Q: What does PET-OMat-S (machine-learned potential) give for Ce2N2Se (space group P-3m1)?
A: The energy of formation is -1.71 eV/atom.

Q: What does DFT (PBEsol) give for CuY3N2S2 (space group P-4m2)?
A: The energy of formation is -1.35 eV/atom.

Q: What does WC give for PbHg3S2Te2 (space group Amm2) (remark: doubtful: it includes the strain energy of another functional's geometry)?
A: The energy of formation is -0.15 eV/atom.

Q: What does r2SCAN meta-GGA give for Sc2SbS (space group P-6m2)?
A: The energy of formation is -1.53 eV/atom.

Q: What does DFT (PBEsol) give for NbRuIrMo (space group Pmmm)?
A: The energy of formation is -0.24 eV/atom.

Task: estimate the r²SCAN+SOC result for SrAl2SiSn (space group P3m1).
Answer: energy of formation -0.31 eV/atom

Q: What does HSE06 hybrid DFT give for CdBe4S4Se (space group I-4m2) (remark: doubtful: it includes the strain energy of another functional's geometry)?
A: The energy of formation is -1.00 eV/atom.

Task: estimate the HSE06 hybrid DFT result for CuGePSe (space group R3m).
Answer: energy of formation -0.22 eV/atom

Q: What does WC give for YHf2B6 (space group P6/mmm)?
A: The energy of formation is -0.91 eV/atom.

Q: What does TM give for NaRa2O6Br (space group Fm-3m)?
A: The energy of formation is -1.52 eV/atom.

Task: estimate the DFT (PBEsol) result for AlRhF6 (space group R-3).
Answer: energy of formation -2.49 eV/atom

Q: What does WC give for Zn4HgSeTe4 (space group I-4) (remark: doubtful: it includes the strain energy of another functional's geometry)?
A: The energy of formation is -0.31 eV/atom.

Task: estimate the SevenNet-0 (machine-learned potential) result for Mg3HgS3Te (space group Pmm2).
Answer: energy of formation -1.00 eV/atom

Q: What does r2SCAN meta-GGA give for CsTlSe (space group C2/m)?
A: The energy of formation is -0.92 eV/atom.

Task: estimate the r²SCAN+D4 result for Zn5STe4 (space group R3m) (remark: doubtful: it includes the strain energy of another functional's geometry).
Answer: energy of formation -0.60 eV/atom

Q: What does DFT-LDA give for Ni2Sn (space group Pmmn) (remark: doubtful: it includes the strain energy of another functional's geometry)?
A: The energy of formation is 0.02 eV/atom.

Q: What does LAK give for Sn4Se3S (space group Cm) (remark: doubtful: it includes the strain energy of another functional's geometry)?
A: The energy of formation is -0.36 eV/atom.

Q: What does revTPSS give for Ni6Cu2C (space group Fm-3m)?
A: The energy of formation is 0.03 eV/atom.

Q: What does PET-OMat-S (machine-learned potential) give for AgCuSn (space group Cc)?
A: The energy of formation is 0.09 eV/atom.

Q: What does rev-vdW-DF2 give for NbW2Ir3 (space group P4/mmm) (remark: doubtful: it includes the strain energy of another functional's geometry)?
A: The energy of formation is -0.37 eV/atom.

Task: estimate the HSE06 hybrid DFT result for MnReRh4Al6 (space group I4/mmm).
Answer: energy of formation -0.97 eV/atom

Q: What does DFT-LDA give for Zn2Hg2SeTe3 (space group P3m1)?
A: The energy of formation is -0.28 eV/atom.

Q: What does DFT-LDA give for Mg4SnS3Se2 (space group Imm2) (remark: doubtful: it includes the strain energy of another functional's geometry)?
A: The energy of formation is -1.15 eV/atom.

Task: estimate the DFT (PBEsol) result for Ni3S (space group Cmcm).
Answer: energy of formation -0.22 eV/atom

Q: What does DFT (PBEsol) give for Y3CuSi2Al3 (space group P-62m)?
A: The energy of formation is -0.69 eV/atom.

Task: estimate the DFT (PBEsol) result for In4As3Bi (space group Amm2).
Answer: energy of formation -0.10 eV/atom

Task: estimate the vdW-DF2 result for Ca2HfZrP4 (space group P2/m).
Answer: energy of formation -1.38 eV/atom

Q: What does r2SCAN meta-GGA give for CaAl2Te2Se2 (space group Pnc2)?
A: The energy of formation is -1.15 eV/atom.

Q: What does r2SCAN meta-GGA give for Ba2AuInO4 (space group P4/mmm)?
A: The energy of formation is -2.13 eV/atom.

Q: What does SevenNet-l3i5 (machine-learned potential) give for TaNb2V2N5 (space group P3m1)?
A: The energy of formation is -0.93 eV/atom.

Task: estimate the HSE06 hybrid DFT result for Ba2ZnGe (space group R3m).
Answer: energy of formation -0.42 eV/atom

Task: estimate the r2SCAN meta-GGA result for YSc2InN4 (space group P4mm).
Answer: energy of formation -1.55 eV/atom